Calculated properties

Ba-doped monoclinic Hf0.5Zr0.5O2 (P21/c) with Ba on 9.38% of cation sites and charge-compensating vacancies on 4.69% of O sites (stress-free, Zr15Hf14Ba3O61 SQS supercell, one configuration) was studied in r2SCAN meta-GGA (remark: not checked against measurements), where its smallest pseudocubic lattice constant equals 5.178 Å, its bpc (apc ≤ bpc ≤ cpc) equals 5.272 Å and its maximum pseudocubic lattice parameter equals 5.343 Å.
Within r2SCAN+rVV10, non-polar orthorhombic (Pbcn) HfO2 with Zn on 9.38% of the cation sites and compensating vacancies on 4.69% of the O sites (stress-free, one quasi-random Hf29Zn3O61 cell) (remark: not checked against measurements) is found to have a smallest pseudocubic lattice constant of 4.916 Å, a bpc (apc ≤ bpc ≤ cpc) of 5.195 Å and a maximum pseudocubic lattice parameter of 5.670 Å.
Within r2SCAN+rVV10, Sn:Hf0.5Zr0.5O2 in the antipolar Pbca phase, 6.25 cation% Sn (stress-free, Hf15Zr15Sn2O64 SQS supercell, one configuration) (remark: not checked against measurements) is found to have a smallest pseudocubic lattice constant of 5.011 Å, a bpc (apc ≤ bpc ≤ cpc) of 5.065 Å and a maximum pseudocubic lattice parameter of 5.236 Å.
nitrogen-doped t-HfO2 (P42/nmc), anion-site dopant fraction 3.12%, compensating oxygen-vacancy fraction 1.56% of O sites (sharing the in-plane lattice of the polar phase's (111) film at -2% biaxial strain, in the orientation where its own energy is lowest, Hf32O61N2 computational cell) was studied in DFT (PBEsol) (remark: not checked against measurements; the tetragonal cell is distorted, and is tetragonal only on average), where its smallest pseudocubic lattice constant equals 5.060 Å, its bpc (apc ≤ bpc ≤ cpc) equals 5.076 Å and its maximum pseudocubic lattice parameter equals 5.185 Å.
Within r2SCAN meta-GGA, Si-doped monoclinic ZrO2 (P21/c) with 18.8% of cation sites substituted (stress-free, Zr26Si6O64 SQS supercell, one configuration) (remark: not checked against measurements; the monoclinic phase is strongly distorted; a more distorted form of the stress-free monoclinic phase is lower) is found to have a smallest pseudocubic lattice constant of 5.053 Å, a bpc (apc ≤ bpc ≤ cpc) of 5.088 Å and a maximum pseudocubic lattice parameter of 5.345 Å.
Zn-doped monoclinic ZrO2 (P21/c) with Zn on 3.12% of cation sites and charge-compensating vacancies on 1.56% of O sites (εxx = εyy = 0% referred to the polar phase's (001) plane, this phase's own lowest-energy orientation, one SQS realization, Zr31ZnO63) was studied in r2SCAN+rVV10 (remark: not checked against measurements), where its smallest pseudocubic lattice constant equals 5.058 Å, its bpc (apc ≤ bpc ≤ cpc) equals 5.264 Å and its maximum pseudocubic lattice parameter equals 5.281 Å.
Within HSE06 hybrid DFT, Mn-doped monoclinic Hf0.5Zr0.5O2 (P21/c) with Mn on 6.25% of cation sites and charge-compensating vacancies on 3.12% of O sites (stress-free, Hf15Zr15Mn2O62 SQS supercell, one configuration) (remark: not checked against measurements) is found to have a smallest pseudocubic lattice constant of 5.146 Å, a bpc (apc ≤ bpc ≤ cpc) of 5.185 Å and a maximum pseudocubic lattice parameter of 5.310 Å.
Within r2SCAN+rVV10, Ba-doped monoclinic Hf0.5Zr0.5O2 (P21/c) with Ba on 3.12% of cation sites and charge-compensating vacancies on 1.56% of O sites (εxx = εyy = 0% referred to the polar phase's (111) plane, this phase's own lowest-energy orientation, one SQS realization, Zr16Hf15BaO63) (remark: not checked against measurements; the monoclinic phase is strongly distorted) is found to have a smallest pseudocubic lattice constant of 5.105 Å, a bpc (apc ≤ bpc ≤ cpc) of 5.202 Å and a maximum pseudocubic lattice parameter of 5.390 Å.